compound  symmetry  theory  remark  highest phonon wavenumber at q = 0 (without LO–TO splitting) [cm^-1]
Ba₃IrO₆  C2/m, No. 12  r2SCAN  has imaginary modes; without LO-TO splitting  723
LuCu3Fe4O12  Im-3  r2SCAN+U  has imaginary modes; without LO-TO splitting  614
Ag₃VS₄  P4̄3m, No. 215  r2SCAN+rVV10  without LO-TO splitting  393
SrMgGe2O6  C2/c  r2SCAN  without LO-TO splitting  842